First-principles data

a shorted capacitor of tetragonal (P4mm) PbZr0.5Ti0.5O3 (001) between Ir(001) electrodes, 17 cation planes thick, ending in PbO, ordered alloy, fcc Ir strained to fit the film, abrupt single-domain model / RPBE on r2SCAN+rVV10 geometries (remark: not checked against measurements) / out-of-plane electric field Ez inside the film (negative if antiparallel to P): 0.2 MV/cm
a shorted capacitor of tetragonal (P4mm) PbTiO3 (001) between Ni-ended NiAl(001) electrodes, 16 cation planes thick, ending in TiO2 below and PbO above, CsCl-type NiAl strained to fit the film, abrupt single-domain model, polarized away from the top interface / LDA on r2SCAN+rVV10 geometries (remark: not checked against measurements; carriers spilled into the film in r2SCAN+rVV10, so barriers and fields reflect a pinned band edge, not the interface) / out-of-plane electric field Ez inside the film (negative if antiparallel to P): -3.9 MV/cm
ferroelectric Pca2_1 Hf0.5Zr0.5O2(001) film sandwiched between W-terminated WN(0001) electrodes under short-circuit conditions, 8 cation layers, ordered cation arrangement, NiAs-type WN pseudomorphic to the film, single ferroelectric domain, abrupt junctions, P relative to centrosymmetric cubic fluorite / r2SCAN+rVV10 (remark: not checked against measurements; the electrode is strained by up to 7.2%; sensitive to spin) / out-of-plane electric field Ez inside the film (negative if antiparallel to P): 0.9 MV/cm
a shorted capacitor of polar (Pca21) ZrO2 (111) between Ag(111) electrodes, 6 cation planes thick, fcc Ag strained to fit the film, abrupt single-domain model, polarization counted from cubic fluorite / RPBE on r2SCAN+rVV10 geometries (remark: not checked against measurements; the electrode is strained by up to 6.2%) / out-of-plane electric field Ez inside the film (negative if antiparallel to P): -3.1 MV/cm
shorted FeCAP made of (001)-oriented Pca21 HfO2 and Mo(110) electrodes, 8 cation planes thick, bcc Mo strained to fit the film, abrupt single-domain model, polarization counted from cubic fluorite, with 1 O added for each outermost cation at its top interface, polarized toward the top interface / RPBE on r2SCAN+rVV10 geometries (remark: not checked against measurements) / out-of-plane electric field Ez inside the film (negative if antiparallel to P): 0.2 MV/cm
a shorted capacitor of tetragonal (P4mm) KNbO3 (001) between V(001) electrodes, 16 cation planes thick, ending in NbO2 below and KO above, bcc V strained to fit the film, abrupt single-domain model, polarized away from the top interface, reached by spontaneous reversal from the opposite polarity / PBEsol on r2SCAN+rVV10 geometries (remark: not checked against measurements; the electrode is strained by up to 5.8%; sensitive to the k-mesh; carriers spilled into the film in r2SCAN+rVV10, so barriers and fields reflect a pinned band edge, not the interface) / out-of-plane electric field Ez inside the film (negative if antiparallel to P): 0.5 MV/cm
a shorted capacitor of wurtzite Al0.67Sc0.33N (0001) on Pt(111) and under Au(111), 8 cation planes thick, ordered alloy with zigzag chains of the rarer cation, fcc Pt and fcc Au strained to fit the film, abrupt single-domain model, polarized away from the top interface / LDA on r2SCAN+rVV10 geometries (remark: not checked against measurements) / out-of-plane electric field Ez inside the film (negative if antiparallel to P): -1.0 MV/cm
a shorted capacitor of polar (Pca21) Hf0.5Zr0.5O2 (001) between Ti-ended TiN(111) electrodes, 8 cation planes thick, ordered alloy, rock-salt TiN strained to fit the film, abrupt single-domain model, polarization counted from cubic fluorite, with 1/2 O removed and 1/2 F added for each outermost cation at its top interface, polarized away from the top interface / r2SCAN+rVV10 (remark: not checked against measurements; the film became distorted at an interface) / out-of-plane electric field Ez inside the film (negative if antiparallel to P): -2.9 MV/cm
ferroelectric Pca2_1 HfO2(001) film sandwiched between Zr-terminated ZrB2(0001) electrodes under short-circuit conditions, film: 8 cation layers, single domain, electrodes: AlB2-type ZrB2 strained to film, interfaces: abrupt, polarization reference: cubic fluorite / LDA on r2SCAN+rVV10 geometries (remark: not checked against measurements) / out-of-plane electric field Ez inside the film (negative if antiparallel to P): -3.1 MV/cm
(0001)-oriented wurtzite Al0.67Sc0.33N between shorted (111)-oriented platinum electrodes, 8-cation-plane film, zigzag-chain ordered alloy, fcc Pt electrodes strained in-plane to match the film, sharp interfaces, single domain, Al monolayer in place of the interfacial Pt plane of the top electrode, P directed toward the top interface / PBEsol on r2SCAN+rVV10 geometries (remark: not checked against measurements; an electrode reconstructed) / out-of-plane electric field Ez inside the film (negative if antiparallel to P): -2.1 MV/cm
shorted FeCAP made of (111)-oriented Pca21 Hf0.5Zr0.5O2 and Ru(0001) electrodes, 6 cation planes thick, ordered alloy, hcp Ru strained to fit the film, abrupt single-domain model, polarization counted from cubic fluorite, with V in place of all the outermost cations and 1/2 O added for each outermost cation at its top interface, polarized away from the top interface / RPBE on r2SCAN+rVV10 geometries (remark: not checked against measurements; sensitive to spin) / out-of-plane electric field Ez inside the film (negative if antiparallel to P): -0.1 MV/cm
ferroelectric Pca2_1 HfO2(001) film sandwiched between Ti-terminated TiN(111) electrodes under short-circuit conditions, 8 cation planes thick, rock-salt TiN strained to fit the film, abrupt single-domain model, polarization counted from cubic fluorite, with 1/2 F added for each outermost cation at its top interface, polarized toward the top interface / TASK on r2SCAN+rVV10 geometries (remark: not checked against measurements) / out-of-plane electric field Ez inside the film (negative if antiparallel to P): -2.0 MV/cm
a shorted capacitor of polar (Pca21) Hf0.5Zr0.5O2 (001) between Ta-ended TaN(111) electrodes, 8 cation planes thick, ordered alloy, rock-salt TaN strained to fit the film, abrupt single-domain model, polarization counted from cubic fluorite, with 1/2 O removed and 1/2 F added for each outermost cation at its top interface, polarized toward the top interface / LDA on r2SCAN+rVV10 geometries (remark: not checked against measurements; an electrode reconstructed) / out-of-plane electric field Ez inside the film (negative if antiparallel to P): 3.6 MV/cm
shorted capacitor of tetragonal (P42/nmc) Hf0.5Zr0.5O2 (100) between O-ended IrO2(100) electrodes, 8 cation planes thick, ordered alloy, clamped to the polar phase's lattice, pseudocubic indices, fourfold axis in the plane along the polar phase's long axis, rutile IrO2 strained to fit the film, abrupt single-domain model / LDA on r2SCAN+rVV10 geometries (remark: not checked against measurements; an electrode reconstructed) / magnitude of the film's internal electric field along the surface normal: 0.0 MV/cm
shorted capacitor of polar (Pca21) Hf0.5Zr0.5O2 (001) on Ti-ended TiN(111) and under Ir(111), 8 cation planes thick, ordered alloy, rock-salt TiN and fcc Ir strained to fit the film, abrupt single-domain model, polarization counted from cubic fluorite, polarized away from the top interface / r2SCAN+rVV10 (remark: not checked against measurements; the top electrode is strained by up to 6.9%; the film became distorted at an interface) / out-of-plane electric field Ez inside the film (negative if antiparallel to P): -9.3 MV/cm
shorted MFM stack of RuAl(110)/o-Hf0.5Zr0.5O2(001) (Pca21)/RuAl(110), 8 cation planes thick, ordered alloy, CsCl-type RuAl strained to fit the film, abrupt single-domain model, polarization counted from cubic fluorite, with 1 O removed for each outermost cation at its top interface, polarized toward the top interface / LDA on r2SCAN+rVV10 geometries (remark: not checked against measurements; a band edge may be pinned at the Fermi level) / out-of-plane electric field Ez inside the film (negative if antiparallel to P): -5.1 MV/cm
shorted FeCAP made of (001)-oriented Pca21 Hf0.5Zr0.5O2 and Mo(110) electrodes, film: ordered alloy of 8 cation planes, electrodes: bcc Mo strained to the film, interfaces: abrupt, single domain, P reference: cubic fluorite, added F at top interface: 1/2 per outermost cation, P direction: toward top interface / r2SCAN+rVV10 (remark: not checked against measurements) / out-of-plane electric field Ez inside the film (negative if antiparallel to P): 1.5 MV/cm
a shorted capacitor of tetragonal (P4mm) PbZr0.5Ti0.5O3 (001) between V(001) electrodes, 16 cation planes thick, ending in (Zr,Ti)O2 below and PbO above, ordered alloy, bcc V strained to fit the film, single domain, polarized toward the top interface / PBEsol on r2SCAN+rVV10 geometries (remark: not checked against measurements; the electrode is strained by up to 5.3%; a band edge is near the Fermi level in r2SCAN+rVV10, so carriers may spill into the film) / out-of-plane electric field Ez inside the film (negative if antiparallel to P): 1.4 MV/cm
ferroelectric Pca2_1 ZrO2(001) film sandwiched between N-terminated WN(0001) electrodes under short-circuit conditions, film: 8 cation layers, single domain, electrodes: NiAs-type WN strained to film, interfaces: abrupt, polarization reference: cubic fluorite / self-consistent HSE06 on r2SCAN+rVV10 geometries (remark: not checked against measurements; the electrode is strained by up to 6.8%; an electrode reconstructed; a hybrid is unreliable in the metal) / out-of-plane electric field Ez inside the film (negative if antiparallel to P): 12.6 MV/cm
(0001)-oriented wurtzite Al0.67Sc0.33N between shorted (110)-oriented molybdenum electrodes, 8 cation planes thick, ordered alloy with zigzag chains of the rarer cation, bcc Mo strained to fit the film, abrupt single-domain model, with W in place of the metal of the electrode's first plane at its top interface, polarized away from the top interface / r2SCAN+rVV10 (remark: not checked against measurements) / out-of-plane electric field Ez inside the film (negative if antiparallel to P): 2.4 MV/cm
a shorted capacitor of polar (Pca21) ZrO2 (001) between Al(111) electrodes, 8 cation planes thick, fcc Al strained to fit the film, abrupt single-domain model, polarization counted from cubic fluorite / r2SCAN+rVV10 (remark: not checked against measurements; the electrode is strained by up to 6.5%) / out-of-plane electric field Ez inside the film (negative if antiparallel to P): 1.3 MV/cm
(0001)-oriented wurtzite Ga0.67Sc0.33N between shorted (111)-oriented silver electrodes, MFM stack with abrupt interfaces, single-domain FE of 8 cation layers, lower-fraction cation in ordered zigzag chains, FCC silver strained to the FE lattice / RPBE on r2SCAN+rVV10 geometries (remark: not checked against measurements) / out-of-plane electric field Ez inside the film (negative if antiparallel to P): -4.1 MV/cm
shorted Hf0.5Zr0.5O2-based FeCAP (Pca21 phase, (001) orientation) with CoSi2(001) electrodes terminated by silicon, 8 cation planes thick, ordered alloy, fluorite-type CoSi2 strained to fit the film, abrupt single-domain model, polarization counted from cubic fluorite, with 1/2 O removed and 1/2 N added for each outermost cation at its top interface, polarized toward the top interface / RPBE on r2SCAN+rVV10 geometries (remark: not checked against measurements; the electrode is strained by up to 5.1%) / out-of-plane electric field Ez inside the film (negative if antiparallel to P): 2.4 MV/cm
a shorted capacitor of polar (Pca21) Hf0.5Zr0.5O2 (111) between Rh(111) electrodes, 6 cation planes thick, ordered alloy, fcc Rh strained to fit the film, abrupt single-domain model, polarization counted from cubic fluorite, with 1/2 O added for each outermost cation at its top interface, polarized toward the top interface / RPBE on r2SCAN+rVV10 geometries (remark: not checked against measurements) / out-of-plane electric field Ez inside the film (negative if antiparallel to P): 4.0 MV/cm
a shorted capacitor of polar (Pca21) ZrO2 (001) between Ta-ended TaN(111) electrodes, 8 cation planes thick, rock-salt TaN strained to fit the film, abrupt single-domain model, polarization counted from cubic fluorite / LDA on r2SCAN+rVV10 geometries (remark: not checked against measurements; an electrode reconstructed) / out-of-plane electric field Ez inside the film (negative if antiparallel to P): 3.9 MV/cm
slab of Pca2_1 Hf0.5Zr0.5O2(111) in contact on both sides with the (111) surface of short-circuited platinum electrodes, 6 cation planes thick, ordered alloy, fcc Pt strained to fit the film, abrupt single-domain model, polarization counted from cubic fluorite, with 1/2 H added for each outermost cation at its top interface, polarized away from the top interface / PBEsol on r2SCAN+rVV10 geometries (remark: not checked against measurements) / out-of-plane electric field Ez inside the film (negative if antiparallel to P): 1.6 MV/cm
shorted FeCAP made of (001)-oriented Pca21 Hf0.5Zr0.5O2 and W(110) electrodes, 8 cation planes thick, ordered alloy, bcc W strained to fit the film, abrupt single-domain model, polarization counted from cubic fluorite, with 1 O added for each outermost cation at its top interface, polarized away from the top interface / LDA on r2SCAN+rVV10 geometries (remark: not checked against measurements) / out-of-plane electric field Ez inside the film (negative if antiparallel to P): 0.1 MV/cm
ferroelectric Pca2_1 ZrO2(001) film sandwiched between B-terminated TiB2(0001) electrodes under short-circuit conditions, film: 8 cation layers, single domain, electrodes: AlB2-type TiB2 strained to film, interfaces: abrupt, polarization reference: cubic fluorite / r2SCAN+rVV10 (remark: not checked against measurements) / out-of-plane electric field Ez inside the film (negative if antiparallel to P): 3.8 MV/cm
ferroelectric Pca2_1 Hf0.5Zr0.5O2(001) film sandwiched between O-terminated RuO2(100) electrodes under short-circuit conditions, 8 cation planes thick, ordered alloy, rutile RuO2 strained to fit the film, abrupt single-domain model, polarization counted from cubic fluorite, with 1/2 H added for each outermost cation at its top interface, polarized away from the top interface / TASK on r2SCAN+rVV10 geometries (remark: not checked against measurements; sensitive to spin) / out-of-plane electric field Ez inside the film (negative if antiparallel to P): -6.9 MV/cm
ferroelectric Pca2_1 ZrO2(001) film sandwiched between Ti-terminated TiN(111) electrodes under short-circuit conditions, 8 cation planes thick, rock-salt TiN strained to fit the film, abrupt single-domain model, polarization counted from cubic fluorite, with 1 O removed for each outermost cation at its top interface, polarized away from the top interface / LDA on r2SCAN+rVV10 geometries (remark: not checked against measurements; a band edge is near the Fermi level in r2SCAN+rVV10, so carriers may spill into the film) / out-of-plane electric field Ez inside the film (negative if antiparallel to P): -3.6 MV/cm
a shorted capacitor of wurtzite AlN (0001) between Pt(111) electrodes, 8 cation planes thick, fcc Pt strained to fit the film, abrupt single-domain model, with 1/3 N added for each outermost cation at its top interface, polarized toward the top interface / LDA on r2SCAN+rVV10 geometries (remark: not checked against measurements; an electrode reconstructed) / out-of-plane electric field Ez inside the film (negative if antiparallel to P): -2.6 MV/cm
shorted thin-film capacitor of wurtzite-structured Zn0.67Mg0.33O(0001) with Hf-terminated HfN(111) as top and bottom electrodes, 8-cation-layer film, minority cations ordered in zigzag chains, rocksalt HfN electrodes strained to the film lattice, monodomain / r2SCAN+rVV10 (remark: not checked against measurements; an interface reacted; carriers spilled into the film in r2SCAN+rVV10, so barriers and fields reflect a pinned band edge, not the interface) / out-of-plane electric field Ez inside the film (negative if antiparallel to P): -5.1 MV/cm